First-principles data

crystal & case & functional & remark & result \\
\hline
PH3 on θ-TaN(0001), clean Ta-terminated slab & coverage 1.12 per nm², intact & r²SCAN+rVV10 & partly dissociated, with a bond stretched by over 18%; the surface is metastable, as it has a lower form; at best metastable, as a reacted form is lower in r2SCAN+rVV10 & adsorbate charge state from Bader charge analysis (net charge, electron gain negative) -1.03 e; ΔWF on adsorption -0.55 eV \\
Ru(cyclo[C(CH(CH3)2)CHCHC(CH2)CHCH])(chd) adsorbed on Ru(0001) & chd: 1,3-cyclohexadiene & rev-vdW-DF2 & - & sum of net atomic Bader charges over the adsorbate -0.74 e; adsorbate-induced work function change, one adsorbate per 1.59 nm² -1.46 eV; maximum harmonic vibrational wavenumber of the adsorbate 3033 cm⁻¹ \\
C2H4 on Si(110) terminated by one H atom per surface Si atom & coverage 0.80 per nm², intact & r²SCAN+rVV10 & at best metastable, as a reacted form is lower in r2SCAN+rVV10 & adsorbate charge state from Bader charge analysis (net charge, electron gain negative) 0.00 e; ΔE_vac on adsorption -0.03 eV \\
adsorbed NH2 on hydroxylated bixbyite-type Y2O3(111), 3.1 bridging OH/nm² & coverage 0.52 per nm², intact & r²SCAN+rVV10 & - & adsorbate charge state from Bader charge analysis (net charge, electron gain negative) -0.23 e; ΔE_vac on adsorption 0.02 eV; adsorbate magnetic moment, Hirshfeld spin analysis, magnitude 0.69 Bohr magnetons \\
CH3C(CH2)CH2 adsorbed on Mo(110) & - & rev-vdW-DF2 & - & sum of net atomic Bader charges over the adsorbate -0.91 e; adsorbate-induced work function change, one adsorbate per 1.12 nm² -0.59 eV; maximum harmonic vibrational wavenumber of the adsorbate 3003 cm⁻¹ \\
cyclo[CCHCHCHCHCH] adsorbed on Mo/N-terminated β-Mo2N(001) & - & rev-vdW-DF2 & - & sum of net atomic Bader charges over the adsorbate -0.97 e; adsorbate-induced work function change, one adsorbate per 1.08 nm² -0.08 eV; maximum harmonic vibrational wavenumber of the adsorbate 3087 cm⁻¹ \\
Si2Cl6 on partially silylated alpha-cristobalite SiO2(101) with 2.4 OSiMe3 and 2.4 OH per nm² & coverage 0.61 per nm², intact & r²SCAN+rVV10 & distant slab atoms move, so it may depend on the cell's size; one of several forms of this termination & adsorbate charge state from Bader charge analysis (net charge, electron gain negative) 0.01 e; ΔE_vac on adsorption 0.08 eV \\
B atom adsorbed on the Pt(111) surface & - & rev-vdW-DF2 & - & sum of net atomic Bader charges over the adsorbate 0.73 e; adsorbate-induced work function change, one adsorbate per 1.29 nm² -0.04 eV; maximum harmonic vibrational wavenumber of the adsorbate 538 cm⁻¹ \\
atomic H adsorbed on Al-terminated RuAl(100) & - & rev-vdW-DF2 & - & sum of net atomic Bader charges over the adsorbate -0.77 e; adsorbate-induced work function change, one adsorbate per 1.07 nm² 0.43 eV; maximum harmonic vibrational wavenumber of the adsorbate 1695 cm⁻¹ \\
Ir(cyclo[CH2CHCHCHCHCH]) on the Ir(111) surface & - & rev-vdW-DF2 & - & sum of net atomic Bader charges over the adsorbate 0.36 e; adsorbate-induced work function change, one adsorbate per 1.03 nm² -1.43 eV; maximum harmonic vibrational wavenumber of the adsorbate 3104 cm⁻¹ \\
SiI3 adsorbed on Si-terminated Mo5Si3(110) & - & rev-vdW-DF2 & some starts fell apart, so it may be short-lived & sum of net atomic Bader charges over the adsorbate -0.31 e; adsorbate-induced work function change, one adsorbate per 1.01 nm² 0.07 eV; maximum harmonic vibrational wavenumber of the adsorbate 347 cm⁻¹ \\
Hf(NMe2)4 adsorbed on bare Ge(100), with buckled dimers (p(2×2)) & coverage 0.78 per nm², intact & r²SCAN+rVV10 & - & adsorbate charge state from Bader charge analysis (net charge, electron gain negative) 0.14 e; ΔE_vac on adsorption -1.30 eV \\
C2H6 adsorbate on a clean Cu2O(111) substrate & coverage 0.81 per nm², intact & r²SCAN+rVV10 & - & adsorbate charge state from Bader charge analysis (net charge, electron gain negative) 0.03 e; ΔE_vac on adsorption -0.47 eV \\
Al(N(CH3)3) adsorbed on Rh(111) & - & rev-vdW-DF2 & - & sum of net atomic Bader charges over the adsorbate 1.79 e; adsorbate-induced work function change, one adsorbate per 1.01 nm² -2.34 eV; maximum harmonic vibrational wavenumber of the adsorbate 3037 cm⁻¹ \\
TiCp(NH)Cl2 adsorbed on N/Ti-terminated TiN(100) & - & rev-vdW-DF2 & some starts fell apart, so it may be short-lived & sum of net atomic Bader charges over the adsorbate -0.81 e; adsorbate-induced work function change, one adsorbate per 1.07 nm² 0.12 eV; maximum harmonic vibrational wavenumber of the adsorbate 3399 cm⁻¹ \\
MgCp2 adsorbed on bare rutile TiO2(110) & coverage 0.87 per nm², intact & r²SCAN+rVV10 & partly dissociated, with a bond stretched by over 18% & adsorbate charge state from Bader charge analysis (net charge, electron gain negative) 0.44 e; ΔE_vac on adsorption -0.57 eV \\